First-principles data

Crystal; Symmetry; Method; Result
Cs3SbSe4; Pnma, orthorhombic; r²SCAN+rVV10; "a-axis hole effective mass 6.5 m_0; hole mass along the b-axis 7.2 m_0; effective hole mass along the crystallographic c axis 15 m_0"
KCaCrCl6; P-31c, trigonal; r²SCAN+U+rVV10; "m_h (∥ ab) 9.6 m_0; effective hole mass along the crystallographic c axis 6.6 m_0"
CuCd2(PO4)2; P-1; r²SCAN; "hole mass 7° off the a-axis 1.6 m_0; hole mass 5° off [01−1] 16 m_0"
AlP; P4_2/mnm, tetragonal; r²SCAN; "m_h (∥ ab) 0.44 m_0; effective hole mass along the crystallographic c axis 1.5 m_0"
RbTlMoS4; Cmcm, orthorhombic; r²SCAN+rVV10; "effective hole mass along the crystallographic c axis 0.50 m_0; hole mass along the b-axis 2.0 m_0; a-axis hole effective mass 5.6 m_0"
C14H13N5OZn; P-1; r²SCAN+rVV10; "hole mass 4° off [1−11] 2.3 m_0; hole mass 25° off the a-axis 9.4 m_0"
Cs2CeS3; Cmcm, orthorhombic; r²SCAN+rVV10; "effective hole mass along the crystallographic c axis 1.0 m_0; hole mass along the b-axis 2.0 m_0; a-axis hole effective mass 15 m_0"
RbGdTeSe; R3m, rhombohedral; r²SCAN+rVV10; "m_h (∥ ab) 0.51 m_0; effective hole mass along the crystallographic c axis 3.9 m_0"
Ba3CdGe2O8; P-3m1, trigonal; r²SCAN; "m_h (∥ ab) 3.0 m_0; effective hole mass along the crystallographic c axis 2.6 m_0"
NaCHN4·H2O; Pmma; r²SCAN+rVV10; "a-axis hole effective mass 1.0 m_0; effective hole mass along the crystallographic c axis 1.5 m_0"
BaCoF4; Cc, monoclinic; r²SCAN+U; hole effective mass m_h* at 12° from the (100) normal 25 m_0
Rb2PbHf3O8; R3m, rhombohedral; r²SCAN; "m_h (∥ ab) 6.1 m_0; effective hole mass along the crystallographic c axis 1.6 m_0"
RbKSiTe2S; C2/m, monoclinic; r²SCAN+rVV10; "hole mass along the b-axis 1.0 m_0; hole effective mass at 16° from the normal to the ab plane 1.6 m_0; hole mass 16° off the a-axis 2.6 m_0"
Sr2DyRuO6; P2_1/c, monoclinic; r²SCAN; "hole mass along the b-axis 2.2 m_0; a-axis hole effective mass 2.6 m_0"
Na4AgPd3O8; C2/m; r²SCAN; "hole mass along the b-axis 1.4 m_0; hole effective mass at 28° from the normal to the ab plane 2.8 m_0"
C4H4Al2Br6N2; P2_1/c, monoclinic; r²SCAN+rVV10; "m_h* (5° from c) 2.8 m_0; hole mass along the b-axis 6.5 m_0; hole effective mass m_h* at 5° from the (100) normal 7.7 m_0"